Calculated properties

Calculations on PbSn<sub>2</sub>ZnTe<sub>4</sub> (P4mm) (external pressure of 4 GPa) with DFT-r2SCAN yield a lattice parameter along the a axis of 4.339 Å, a c lattice constant of 12.20 Å, a crystal density of 7.378 g/cm³, an average nearest-neighbor distance of 2.952 Å, a shortest Sn–X distance (X in the first shell) of 2.914 Å and a longest Sn bond length in the first coordination shell of 3.282 Å. Calculations on InGaB2N4 (P3m1) with DFT-r2SCAN yield a strong-absorption edge at α = 10 × 10⁴ cm⁻¹ of 3.392 eV, an optical reflectivity at a wavelength of 589 nm of 18.76 %, a n(589 nm) of 2.518, a 589 nm extinction coefficient of 0.149, a n(193 nm) of 2.635 and a 193 nm extinction coefficient of 0.804. With DFT-HSE06, we obtain for Mn2Pt10AsP (I4/mmm) (spins alternating (101) planes) a net magnetization of 0.00 μB per atom. Calculations on Ba<sub>2</sub>ZnS<sub>3</sub> (Pnma) with DFT-r2SCAN yield a conduction-band effective mass of 0.57 m₀. With PET-OMat-S (machine-learned potential), we obtain for Sr2Cu2Cr2TeS5 (Pm) a minimum optical phonon frequency ω<sub>min</sub> at the Γ point (imaginary modes negative) of 59.64 cm⁻¹. With PBEsol+DMFT, we obtain for CrMoAs<sub>2</sub> (Pmc2<sub>1</sub>) a largest persistent d-electron local moment in the paramagnet of 1.072 μB, a max. d-shell μ<sub>inst</sub> of 2.260 μB and a quasiparticle mass enhancement of 1.760. With PET-OMat-S (machine-learned potential), we obtain for Sc<sub>2</sub>Ni<sub>2</sub>Ge<sub>3</sub> (Cmcm) a minimum optical phonon frequency ω<sub>min</sub> at the Γ point (imaginary modes negative) of 66.81 cm⁻¹. With DFT-HSE06, we obtain for Tl<sub>2</sub>MnSnTe<sub>4</sub> (I-42m) (+1% (001) biaxial strain) a net magnetization of 0.00 μB per atom. With DFT-HSE06, we obtain for AgZnNbO4 (I-4) (on the lattice of AgZnVO4) a calculated E<sub>g</sub>^dir of 4.370 eV. With DFT-PBEsol, we obtain for Ta<sub>3</sub>Cr<sub>5</sub> (Cmmm) a density of states within about 0.2 eV of the Fermi energy of 0.688 states/eV per atom. With Tersoff (force field), we obtain for ordered Ge<sub>0.75</sub>Si<sub>0.25</sub> (P2<sub>1</sub>/m) (+2% biaxial strain parallel to (001), zero out-of-plane strain) (remark: without LO-TO splitting) a highest Γ-point phonon frequency of 463 cm⁻¹. Calculations on RhAg<sub>3</sub>Cu<sub>4</sub> (P2/m) with DFT-PBEsol yield a cell volume per atom of 13.7 Å^3/atom.